We ran PBEsol on HSE06 geometries on the Cu-Lu pair (Cu_i–Lu_Hf) in monoclinic HfO2 (charge -1, spin 1/2, about C1 symmetry, nucleus: O with 1 Cu at 1.96 Å, 2 Hf at 2.07 to 2.11 Å and 1 Lu at 2.22 Å, 1.96 Å from the atom with the most spin) (remark: this charge is never the stable one) and found that its isotropic ¹⁷O hyperfine coupling a is -23.5 MHz, its axial ¹⁷O hyperfine coupling b (A∥ = a + 2b) is -12.0 MHz, its quadrupole coupling eQVzz/h of ¹⁷O is -2.70 MHz and its net spin on the atom (in its Voronoi cell) is 0.075 electrons.
When Co on Ti's site in anatase TiO2 [I41/amd] (charge +1, spin 1, about Cs symmetry, nucleus: O with 1 Co at 1.77 Å and 2 Ti at 2.01 Å, 1.77 Å from the atom with the most spin) is calculated with r2SCAN on HSE06 geometries (remark: a lower, rearranged state exists; in a test radical the isotropic part was over 25% off the all-electron value), the isotropic ¹⁷O hyperfine coupling a is -10.8 MHz and the axial ¹⁷O hyperfine coupling b (A∥ = a + 2b) is -15.8 MHz.
When the Y-Ge pair (Y_Al–Ge_Al) in alpha-Al2O3 [R-3c] (charge 0, spin 1/2, about C3 symmetry, nucleus: O with 4 Al at 1.83 to 1.99 Å, 4.19 Å from the atom with the most spin, mean of 3 alike) is calculated with PBEsol on HSE06 geometries (remark: this charge is never the stable one), the isotropic ¹⁷O hyperfine coupling a is -6.67 MHz, the axial ¹⁷O hyperfine coupling b (A∥ = a + 2b) is -0.83 MHz, the quadrupole coupling eQVzz/h of ¹⁷O is 2.04 MHz and the net spin on the atom (in its Voronoi cell) is 0.006 electrons.
When the N-Al pair (N_O–Al_Zr) in baddeleyite (ZrO2) (charge -1, spin 1/2, on the O site with 3 Zr at a mean 2.09 Å, about C1 symmetry, nucleus: O with 1 Al at 1.86 Å and 2 Zr at 2.02 to 2.14 Å, 2.76 Å from the atom with the most spin) is calculated with HSE (remark: this charge is never the stable one), the isotropic ¹⁷O hyperfine coupling a is -5.79 MHz, the axial ¹⁷O hyperfine coupling b (A∥ = a + 2b) is -2.58 MHz, the quadrupole coupling eQVzz/h of ¹⁷O is -0.97 MHz, the field-gradient asymmetry η is 0.72, the net spin on the atom (in its Voronoi cell) is 0.015 electrons and the net s spin on the atom (in its PAW sphere) is 0.001 electrons.
We ran HSE on Y on Hf's site in HfZrO4 [Pc] (polar orthorhombic phase, Hf and Zr in alternate (001) planes, charge +1, spin 1, about C1 symmetry, nucleus: O with 1 Hf at 2.01 Å, 1 Zr at 2.13 Å and 1 Y at 2.40 Å, 2.36 Å from the atom with the most spin) (remark: a lower, rearranged state exists; the defect's images may have set the spin's place) and found that its isotropic ¹⁷O hyperfine coupling a is -18.5 MHz, its axial ¹⁷O hyperfine coupling b (A∥ = a + 2b) is -24.9 MHz, its quadrupole coupling eQVzz/h of ¹⁷O is -4.97 MHz, its field-gradient asymmetry η is 0.51, its net spin on the atom (in its Voronoi cell) is 0.308 electrons and its net s spin on the atom (in its PAW sphere) is 0.007 electrons.